DFT results

PBEsol gives Cd4SiGeSe8 [Amm2] an enthalpy of formation of -0.5 eV/atom.
HSE06 gives a neutral S monovacancy (next to 1 Ca, 2 Pb and 3 Sr) in CaPbS4Sr2 [P2/m] (simulation box of 32 atoms) a mean outward relaxation of the nearest neighbours around the defect of -0.013 Å and a maximum host-atom displacement Δr_max of 0.288 Å.
r2SCAN gives Zr substituting for Sc in ScSi2TaO8 [I-4] (1 in 4) a net spin magnetization integrated over the cell of 1 Bohr magnetons and a maximum spin magnetic moment on a single atom of 0.138 Bohr magnetons.
LDA predicts that Ga2SeY2 [R-3m] (remark: doubtful: it includes the strain energy of another functional's geometry) has an enthalpy of formation of -1.3 eV/atom.